Computed values

perovskite PbTiO3, (110) film at 0% biaxial strain, space group P1, pseudocubic axes a ≤ b | LDA (remark: not checked against measurements; the cell is polar, so this may be a frozen ferroelectric's response) | ionic polarization from formal charges: 46.4 μC/cm²
a-InZnO (In:Zn = 5:1), In atom (bonded to 4 O; to 5 O without the defect; 3.33 Å from the defect) at interstitial H (charge -1; as a hydroxyl; nearest metals In at 2.6 Å, In at 3.0 Å, In at 3.0 Å, In at 3.3 Å and In at 3.3 Å) | HSE06 on r2SCAN geometries (remark: such values missed their lab check, which had only other elements; a learned potential made the glass; the structure isn't a minimum in HSE06; it may ionize in a larger cell; metals trap two of the electrons, and in HSE06 such forms are almost never as stable as charge +1; includes a lasting rearrangement of the glass) | quadrupole coupling C_Q of ¹¹⁵In: -282 MHz
germanium, Co(Ge) defect, at the measured lattice, charge 0, spin 1/2, about C3v symmetry, nucleus: Ge with 1 Co at 2.35 Å and 3 Ge at 2.45 Å, 2.35 Å from the atom with the most spin | HSE06 (remark: may be spin-contaminated; the isotropic part lacks core polarization) | isotropic ⁷³Ge hyperfine coupling a: -33.6 MHz | axial ⁷³Ge hyperfine coupling b (A∥ = a + 2b): 0.33 MHz
thermal ALD of CuAl2 on Al/Cu-terminated θ-CuAl2(101) from [Cu(iPr-amd)]2, then AlCl3, then H2, doses: 10 Pa for 2 s then 100 Pa for 10 s then 100 Pa for 10 s, with 5 s purges, iPr-amd: N,N'-diisopropylacetamidinate | a mean-field microkinetic model on optB88-vdW//rev-vdW-DF2 (worse than guessing on published processes) (remark: this model missed its lab check; growth from the precursor alone may be false; the precursor already loosens a ligand as it lands; the model has no sink for the precursor's carbon, so any that stays limits growth; saturation is unsure, as dense layers rebuild the surface; no growth of CuAl2, with solid C favoured; that may be false, as this functional puts deposition too far uphill; not yet steady) | net Al growth per cycle (100 °C): 0.00 atoms/nm² | net Cu growth per cycle (100 °C): 0.0092 atoms/nm²
tungsten at a Σ = 27 (115)[11̄0] symmetrical tilt boundary in an fcc copper bicrystal, solute swapped for a Cu atom 0.3 Å from the plane of the boundary, one per 1.00 nm² of boundary area | r2SCAN (remark: this method missed its lab check) | segregation energy from a substitutional site in bulk Cu (negative if bound): 0.00 eV
beryllium telluride (F4̄3m, cubic), brittle cleavage parallel to the (100) crystallographic plane, interlayer spacing 1.42 Å at the cut, Be termination on one face and Te on the other | r2SCAN | traction (at a rigid opening of 0.15 Å): 7.39 GPa | traction (at a rigid opening of 0.3 Å): 13.2 GPa | traction (at a rigid opening of 0.45 Å): 17.6 GPa | traction (at a rigid opening of 0.6 Å): 20.5 GPa | traction (at a rigid opening of 0.8 Å): 22.7 GPa | traction (at a rigid opening of 0.95 Å): 23.2 GPa
amorphous Ga-Zn oxide (Ga:Zn = 5:1), Ga atom (bonded to 5 O; to 4 O without the defect; 2.32 Å from the defect) at interstitial H (charge +1; as a hydroxyl; nearest metals Ga at 2.3 Å, Ga at 2.3 Å, Ga at 2.5 Å, Ga at 3.3 Å and Ga at 3.3 Å) | r2SCAN (remark: not checked against measurements; a learned potential made the glass; without the cell's charged background, about 0.2 eV higher per unit of positive charge; with the core hole its sign may differ) | initial-state Ga 1s binding-energy shift (relative to its element's mean in the defect-free film): 0.18 eV | initial-state Ga 1s binding-energy shift (relative to the same atom without the defect): 0.36 eV
vacuum-separated HfO₂ (1̄11) slab containing 6 cation layers and constructed from the monoclinic structure (space group P21/c), 2 H₂O on each face, 2 Al_Hf + 1 V_O per 44 Å² cell, dopants in the subsurface cation layer | one-shot HSE06 on r2SCAN+rVV10 orbitals and geometries (remark: not checked against measurements) | solution energy (taking up corundum and giving off monoclinic HfO2): 1.115 eV per Al
pristine (1̄11) facet of m-ZrO₂, surface Zr atom (bonded to 6 O, and to F of the adsorbate; 1.2 Å below the adsorbate-free surface's top heavy atom) beside intact adsorbed SF6, surface coverage 0.75 nm⁻² | PBEsol ΔSCF on r2SCAN+rVV10 geometries (remark: its lab check passed, but had no case like this; less sure for a transition metal in a compound) | core-level Zr 3d5/2 binding-energy shift (relative to the substrate's own line): 0.17 eV
silicon (100)-(2×1) with a single fluorine on each dimer atom, etch step (*Si)2(*SiF)GeF → the surface without it + GeF2(g) (GeF2 leaving, with its neighbour's F; Ge in place of the reacting Si atom), periodic surface cell, 1.18 nm² in area | r2SCAN+rVV10 (remark: this method missed its lab check on barriers; for the first to leave a perfect terrace; the products lie above the transition state; the saddle covers only part of the step) | activation barrier: 2.08 eV
monoclinic hafnium dioxide (P2₁/c, monoclinic), In(Hf)-Ta(Hf) pair, charge -1, spin 1/2, about C1 symmetry, nucleus: O with 3 Hf at 2.16 to 2.25 Å and 1 Ta at 2.17 Å, 2.17 Å from the atom with the most spin | DD-PBE0 on HSE06 geometries | isotropic ¹⁷O hyperfine coupling a: 1.29 MHz | axial ¹⁷O hyperfine coupling b (A∥ = a + 2b): -3.99 MHz | quadrupole coupling eQVzz/h of ¹⁷O: -1.05 MHz | net spin on the atom (in its Voronoi cell): 0.042 electrons
aluminum nitride, Si(Al)-Ti(Al) pair, charge-state-specific ground-state geometry | HSE06 (remark: a charge isn't stable at this strain; not checked against measurements) | change in formation energy at +2% biaxial strain in the (001) plane (charge -1, Fermi level at the valence band top): -546 meV
sapphire (aluminium oxide), F(O)-F(O) pair, charge -1, spin 1/2, about C1 symmetry, nucleus: F with 3 Al at 1.83 to 2.11 Å and 1 F at 2.06 Å, part of the defect, 3.01 Å from the atom with the most spin | PBEsol on HSE06 geometries (remark: this charge is never the stable one) | net spin on the atom (in its Voronoi cell): 0.000 electrons
Pd₂Al₃ (P3̄m1, trigonal), freestanding 1.03-nm-thick (0001)-oriented thin film, 10-atomic-layer slab, Al-terminated on both sides, unrelaxed spacing of 1.02 Å to the subsurface Pd layer | RPBE on rescaled r2SCAN geometries (remark: this method missed its lab check on elements' work functions) | work function: 4.05 eV
amorphous In-Ga-Zn-O (In:Ga:Zn = 3:2:1), Ga atom (neighbours O at 1.79, 1.83 and 1.90 Å; H at 1.68 Å; nearest metal Ga at 2.89 Å; 1.68 Å from the defect) at an O vacancy holding one H (charge +1; as H on metal; the missing O was bonded to 2 In and 2 Ga; nearest metals Ga at 1.8 Å, Ga at 2.1 Å, In at 2.5 Å, In at 2.6 Å and In at 3.6 Å) | r2SCAN (remark: such values missed their lab check; a learned potential made the glass) | quadrupole coupling C_Q of ⁷¹Ga: -25.4 MHz | field-gradient asymmetry η: 0.52
Al_Ga with added F near the a-HfO₂/a-InGaZnO₄ interface, in the amorphous InGaZnO₄, 2.9 Å away from interface 1 | r2SCAN (remark: one site in one model; its depth differs with its charge; not checked against measurements) | binding energy (positive if bound) relative to a free F atom (Fermi level at mid-gap of amorphous InGaZnO4): 2.95 eV | binding energy (positive if bound) relative to a free F atom (Fermi level at the CBM of amorphous InGaZnO4): 3.71 eV
HBr adsorbed on low-cristobalite SiO₂(101) with a surface OCH₃ density of 4.9 nm⁻², coverage 0.61 per nm², reacted: split into CH3Br (with CH3 from the surface, unbound) and H (on O), 1 Br-H bond opened | HSE06-D3//r2SCAN+rVV10 (remark: not checked against measurements; other products may be lower) | reactive adsorption energy from the gas (negative if exothermic): -0.82 eV
β-gallia (C2/m, monoclinic), Fe(Ga)-Hᵢ pair, charge 0, spin 2, on the Ga site with 6 O at a mean 2.00 Å, about C1 symmetry, nucleus: H with 1 O at 0.99 Å, part of the defect, 3.01 Å from the atom with the most spin | HSE06 | isotropic ¹H hyperfine coupling a: 1.35 MHz | axial ¹H hyperfine coupling b (A∥ = a + 2b): 2.87 MHz | net spin on the atom (in its Voronoi cell): 0.004 electrons | net s spin on the atom (in its PAW sphere): 0.001 electrons
Ge–O scission in GeH₃-OH(aq) by F⁻(aq), associative pathway, 3 additional explicit waters, etchant concentration 1 mol/L | PBE0-D3(BJ)/SMD//B3LYP-D4 (remark: this method missed its lab check; the change with temperature is unreliable; rough, as its top isn't a saddle) | log10 of the Eyring rate per bond in s⁻¹ (80 °C, 1 mol/L of etchant): -1.0
elementary step SiClCH₂CHCH₂* → CH₂CHCH₂* + SiCl* on CoSi₂(110) with mixed Co/Si termination | optB88-vdW//rev-vdW-DF2 (remark: the same calculation in rev-vdW-DF2 missed its lab check; the surface itself rearranges) | activation barrier from the adsorbed reactant: 1.19 eV
diffusion of the pair of substitutional P and a vacancy on Al sites along the Σ3 (112)[1-10] symmetric tilt grain boundary in CsCl-type IrAl | RPBE (remark: not checked against measurements) | migration barrier (along [1-10]): 2.49 eV | migration barrier (along [11-1]): 2.86 eV | migration barrier in the easiest direction minus the bulk's: 0.17 eV | migration barrier in the easiest direction minus the bulk's, plus the segregation energy: -0.61 eV
F⁻-induced Si–O bond scission in Si(OSiH₃)(CH₃)₂–OSiH₃ (low-k SiCOH cluster model) in aqueous solution, associative pathway, 3 additional explicit waters, etchant concentration 1 mol/L | PBE0-D3(BJ)/SMD//B3LYP-D4 (remark: this method missed its lab check) | Gibbs energy of the reactant complex relative to the separated reactants (25 °C): 38.1 kJ/mol | Gibbs energy of the intermediate relative to the separated reactants (adduct, 25 °C): 74.6 kJ/mol | Gibbs energy of the second transition state relative to the separated reactants (Si-O breaks, 25 °C): 88.5 kJ/mol | Gibbs energy of the product complex relative to the separated reactants (25 °C): 56.7 kJ/mol
cubic BAs (F-43m), interstitial N, in the lowest form on its migration path | r2SCAN (remark: not checked against measurements) | relaxation volume (charge +1, Fermi level at the valence band top): 13.1 Å³ | relaxation volume (charge +1, Fermi level at the conduction band bottom): 11.9 Å³
a-GaZnO (Ga:Zn = 2:1), O atom (bonded to 3 Ga; 1.64 Å from the defect) at interstitial H (charge -1; as a hydroxyl; nearest metals Zn at 2.3 Å, Ga at 2.4 Å, Ga at 2.5 Å, Ga at 2.7 Å and Ga at 2.8 Å) | r2SCAN (remark: not checked against measurements; a learned potential made the glass; metals trap two of the electrons; includes a lasting rearrangement of the glass; without the cell's charged background, about 0.2 eV higher per unit of positive charge; with the core hole its sign may differ) | initial-state O 1s binding-energy shift (relative to its element's mean in the defect-free film): 0.67 eV | initial-state O 1s binding-energy shift (relative to the same atom without the defect): 0.52 eV